Simulation summary

tetragonal HfNi₆Sn (P4/mmm, No. 123), neutral Hf vacancy, 32-atom cell, μi = μi(pure element) by DFT (r2SCAN) → formation energy 4.74 eV
trigonal HfPtGe (P31m, No. 157), neutral interstitial H, 27-atom cell, μi = μi(pure element) by DFT (r2SCAN) → formation energy 0.53 eV
V15Ru (Pm-3m), neutral B interstitial, 32-atom cell, Ru-rich by DFT-PBEsol → formation energy 0.64 eV
hexagonal Y₃Ir₂In₄ (P6̄, No. 174), neutral Y vacancy, 27-atom cell, μi = μi(pure element) by vdW-DF-cx (remark: doubtful: it includes the strain energy of another functional's geometry) → formation energy 3.84 eV
tetragonal InAl₂BN₄ (P4̄2m, No. 111), neutral Al-on-In antisite, 32-atom cell, μi = μi(pure element) by MS2 (remark: doubtful: it includes the strain energy of another functional's geometry) → formation energy -3.98 eV
monoclinic HfTiS₄ (P2₁/m, No. 11), neutral S self-interstitial, 36-atom cell, μi = μi(pure element) by r2SCAN+D3(BJ) → formation energy 1.03 eV
hexagonal BaRh₆Ge₄ (P6̄m2, No. 187), neutral interstitial N, 33-atom cell, μi = μi(pure element) by DFT-PBEsol → formation energy 1.96 eV
rhombohedral InGa₃Al₃N₇ (R3m, No. 160), neutral Ga vacancy (site 2 of 3), 42-atom cell, μi = μi(pure element) by DFT (r2SCAN) → formation energy 7.27 eV
tetragonal NaAgF₄ (I4/mcm, No. 140), neutral Na vacancy, 24-atom cell, μi = μi(pure element) by DFT (r2SCAN) → formation energy 7.35 eV
tetragonal La₂Zn₄SnGe₃ (P4̄m2, No. 115), neutral interstitial B, 30-atom cell, μi = μi(pure element) by DFT (r2SCAN) → formation energy 1.55 eV
tetragonal Au₁₂AgZn₃ (P4/mmm, No. 123), neutral Zn-on-Au antisite (site 5 of 5), 32-atom cell, μi = μi(pure element) by OFR2 (remark: doubtful: it includes the strain energy of another functional's geometry) → formation energy -0.10 eV
CdZn4SSe4 (I-4m2), neutral H interstitial, 30-atom cell, from the pure elements by hybrid DFT (HSE06) (remark: doubtful: it includes the strain energy of another functional's geometry) → formation energy 2.56 eV
Ca2RuRh3Si4 (P-4m2), neutral Ca vacancy, 30-atom cell, from the pure elements by hybrid DFT (HSE06) (remark: doubtful: it includes the strain energy of another functional's geometry) → formation energy 3.78 eV
HfTa4Nb2C7 (C2/m), neutral N interstitial, 28-atom cell, from the pure elements by MS0 (remark: doubtful: it includes the strain energy of another functional's geometry) → formation energy 3.62 eV
Hf2Ti3Nb3C4 (P3m1), neutral Hf vacancy (next to 6 Hf, 3 Nb and 3 Ti), 48-atom cell, from the pure elements by hybrid DFT (HSE06) (remark: doubtful: it includes the strain energy of another functional's geometry) → formation energy 2.52 eV
cubic TaZn₇ (Fm3̄m, No. 225), neutral Zn vacancy (next to 2 Ta and 10 Zn), 32-atom supercell, Ta-rich conditions by hybrid DFT (HSE06) (remark: doubtful: it includes the strain energy of another functional's geometry) → formation energy 0.22 eV